Calculated properties

At the r2SCAN+D3(BJ) level, ZrPt2Se6 (space group P-3m1) (at 8 GPa) shows a lowest optical-branch frequency at the BZ center (negative for an imaginary mode) of 46.69 cm-1.

At the HSEsol level, Y2Ru2Zn (space group Immm) shows an electronic density of states near the Fermi level (within about 0.2 eV) of 0.440 states/eV per atom.

According to BEEF-vdW, zinc diiodide (space group P-3m1) has a formation energy per atom of -0.68 eV atom⁻¹. In the lab, ZnI2 (P-3m1) shows a formation enthalpy of -208 kJ/mol (CdI2 type).

According to DFT (PBEsol), ordered Cs0.5Na0.5InSi (space group P4mm) has an incompressibility of 21 GPa.

At the PET-MAD-S 1.6 (machine-learned potential) level, MgZn2Se3 (space group P63mc) shows a cell volume per atom of 23.9 Å^3/atom.

According to hybrid DFT (HSE06), Ti2NiAu (space group P4mm) (+1.2% biaxial strain in the (100) plane) has an electronic density of states near the Fermi level (within about 0.2 eV) of 0.485 states/eV per atom, a mean Fermi velocity ⟨vF⟩ of 4.262 10⁵ m/s, an energy difference ΔE with respect to the unstrained lattice of 2.684 meV atom⁻¹ and an average in-plane stress (tensile positive) of 2.355 GPa.

At the DFT (LDA) level, Ba3Pt3AlZn2In3 (space group Cm) shows an electronic density of states near the Fermi level (within about 0.4 eV) of 0.585 states/eV per atom.

At the SevenNet-0 (machine-learned potential) level, C15 NbCo2 shows a lowest optical-branch frequency at the BZ center (negative for an imaginary mode) of 53.82 cm-1.

At the hybrid DFT (HSE06) level, ZnCd3Se2Te2 (space group Cmm2) shows a theoretical minimum direct band gap of 1.422 eV.

At the DFT (PBEsol) level, TiCoPtCu (space group F-43m) shows a formation energy per atom of -0.43 eV atom⁻¹.

According to M06, Cu3VS2Te2 (space group Cmm2) has a theoretical minimum direct band gap of 2.389 eV.

At the DFT (r2SCAN) level, barium disilicide (space group P63/mmc) shows an electronic density of states near the Fermi level (within about 0.4 eV) of 0.270 states/eV per atom, an isotropically averaged Drude plasma energy of 3.499 eV, a Drude plasma frequency for light polarized in the basal plane of 3.585 eV, a ħω_p,c of 3.321 eV, a ρ0λ averaged over transport directions of 27.45 10⁻¹⁶ Ω m² and a resistivity–mean free path product in the basal plane of 26.76 10⁻¹⁶ Ω m².

At the DFT (LDA) level, AGSe (space group R-3m) shows a formation energy per atom of -0.30 eV atom⁻¹. Measurements on AgGaSe2 (I-42d) find a formation enthalpy of -239.4 kJ/mol (298 K, EMF).

At the DFT (r2SCAN) level, Ga2Al5As7 (space group R3m) shows a directionally averaged hole effective mass (harmonic mean) of 0.249 m₀.

At the PET-MAD-S 1.6 (machine-learned potential) level, SrZn2P2 (space group P-3m1) (at 12 GPa) shows a lattice thermal conductivity (κxx + κyy + κzz)/3 at 300 K of 18.00 W/mK, an in-plane (⊥ c) lattice thermal conductivity at 300 K of 20.04 W/mK, a lattice thermal conductivity in the c direction at 300 K of 13.94 W/mK and a mean phonon thermal conductivity κph at 300 K, excluding phonon-isotope scattering of 19.72 W/mK.

According to DFT (PBEsol), Zn6SeSTe4 (space group I222) (-2.4% biaxial strain in the (010) plane) has a lowest optical-branch frequency at the BZ center (negative for an imaginary mode) of 40.43 cm-1.

According to hybrid DFT (HSE06), NaGaS2 (space group I-42d) has a theoretical band gap Eg of 3.83 eV.

At the DFT (LDA) level, CdAlAsSe (space group R3m) shows a formation energy per atom of -0.50 eV atom⁻¹.

At the PBEsol+D3(BJ) level, Ga2PbBr6 (space group R3) shows a theoretical band gap Eg of 2.40 eV.

According to HISS+SOC, Au6As2O6SeS (space group R3) (on the lattice of Ag6As2O6SeS) has a theoretical minimum direct band gap of 2.573 eV.

According to hybrid DFT (HSE06), potassium aurate (space group Cmcm) (+1.5% biaxial strain in the (001) plane) has a theoretical minimum direct band gap of 3.745 eV.

At the DFT (PBEsol) level, ordered MgS0.25Se0.75 (space group R3m) shows a formation energy per atom of -1.26 eV atom⁻¹.

At the DFT (PBEsol) level, Sr2TiO4 (space group Pbam) shows a formation energy per atom of -3.02 eV atom⁻¹. In experiments on Sr2TiO4 (I4/mmm), the formation enthalpy is -2309.2 kJ/mol (298 K).

At the PET-OMat-S (machine-learned potential) level, Al3BN4 (space group P-43m) (+0.5% biaxial strain in the (110) plane) shows an energy difference ΔE with respect to the unstrained lattice of 0.820 meV atom⁻¹ and an average in-plane stress (tensile positive) of 2.680 GPa.